Computed values

Q: What does DFT (PBEsol) give for AlTl2NaF6 (space group Fm-3m)?
A: The effective mass of electrons is 0.46 m0.